r²SCAN predicts that an In atom (bonded to 5 O; 1.89 Å from the defect) at an O vacancy (charge +2; the missing O was bonded to 1 In, 2 Ga and 1 Zn; nearest metals In at 1.9 Å, Ga at 2.2 Å, Zn at 2.2 Å, Ga at 2.3 Å and Zn at 2.9 Å) in amorphous indium gallium zinc oxide with an atomic ratio of In:Ga:Zn = 2:1:1 (remark: such values missed their lab check, which had only other elements; a learned potential made the glass) has a ¹¹⁵In quadrupolar coupling constant C_Q of 252 MHz and an asymmetry ηQ of the quadrupole coupling tensor of 0.20.